[DFT (LDA)] (1 1 0) Cu₇Ag surface (P4/mmm, tetragonal), 9.2 Å film (remark: doubtful: it includes the strain energy of another functional's geometry): surface formation energy = 2.0 J/m^2
[DFT-r2SCAN] (0 0 1) tetragonal ReCsO₄ surface (I4₁/amd, tetragonal), 11.0 Å film: average nearest-neighbor distance = 1.964 angstrom, slab thickness between the outermost nuclei = 9.296 angstrom, separation of the closest pair of atoms = 1.737 angstrom
[DFT-PBEsol] Co8Fe4SiGe3 (Pm-3m): mean atomic volume = 11 Å³/atom
[DFT-r2SCAN] Sc₅PBi₄ (Immm, orthorhombic): a = 4.099 angstrom, lattice parameter b = 5.913 angstrom, unit-cell parameter c = 20.99 angstrom, calculated density = 7.126 g/cc, average nearest-neighbor distance = 2.883 angstrom, mean nearest-neighbour (NN) distance of bismuth for a coordination number of 6 = 2.983 angstrom
[vdW-DF-cx] CaLa2Pt2 (P4/mbm): theoretical bandgap energy = 0.0 eV
[PBEsol+DMFT] (1 0 0) IrFeLaSi₂ surface (I4̄m2, tetragonal), 10.2 Å film: maximum dynamically screened moment of a d shell in the paramagnetic state = 1.803 Bohr magnetons, maximum short-time (τ = 0) d-shell moment = 2.245 Bohr magnetons, quasiparticle mass enhancement = 3.056
[DFT-PBEsol] SnGeTe₃, substitutional aluminum on the germanium site (Al_Ge) in a sheet, 1 in 6 (remark: doubtful: the average over energy may be far from the value at the Fermi level itself, and can even change the other way): near-Fermi-level density of states (DOS, window half-width ≈ 0.4 eV) = 0.387 states/eV per atom
[DFT-PBEsol] Sn₂GaTi₆ (P31m, trigonal), neutral carbon interstitial (Cᵢ), 27-atom cell: near-Fermi-level density of states (DOS, window half-width ≈ 0.4 eV) = 0.897 states/eV per atom
[DFT-r2SCAN] IrYSi₃ (I4mm, tetragonal), substitutional arsenic on the silicon site (As_Si) (5-fold site), 1 in 15: near-Fermi-level density of states (DOS, window half-width ≈ 0.4 eV) = 0.277 states/eV per atom
[DFT-r2SCAN] Ga₂ZnMgSr (I4̄m2, tetragonal), substitutional aluminum on the gallium site (Al_Ga), 25% Al: a = 4.426 angstrom, unit-cell parameter c = 11.34 angstrom, avg. dopant–NN distance (5 neighbors) = 2.695 angstrom, change in average atomic volume = 1.465 %
[DFT (LDA)] tetragonal zircon VBiO₄, substitutional cobalt on the bismuth site (Co_Bi), 25% Co: net magnetic moment of the simulation cell (spin only) = 4 Bohr magnetons, largest on-site spin moment = 2.737 Bohr magnetons
[DFT-r2SCAN] (0 1 0) CoHfSi₃ surface (Cmmm, orthorhombic), 10.2 Å film: average nearest-neighbor distance = 2.304 angstrom, slab thickness between the outermost nuclei = 7.959 angstrom, separation of the closest pair of atoms = 2.137 angstrom
[DFT (LDA)] Sn₂Ge₆Se₇Te (Pm, monoclinic), neutral interstitial tellurium (Teᵢ), 32-atom cell: theoretical widest gap in the density of states around EF = 0.423 eV, theoretical energy separation between the highest filled and lowest empty states = 0.423 eV
[HSEsol] (101̄0) BaO surface (P6₃/mmc, hexagonal), 11.7 Å film (remark: doubtful: it includes the strain energy of another functional's geometry): surface formation energy = 0.5 J/m^2
[DFT-HSE06] W₂BiAgO₈ (C2/m, monoclinic), neutral hydrogen interstitial (Hᵢ), 24-atom cell (remark: doubtful: the result may have an error that comes from the set-up or the analysis): largest on-site spin moment = 0.422 Bohr magnetons
[HSE06+D3] ordered Hf₀.₆Ti₀.₄Se₂ (C2/m, monoclinic): average interlayer spacing = 6.273 angstrom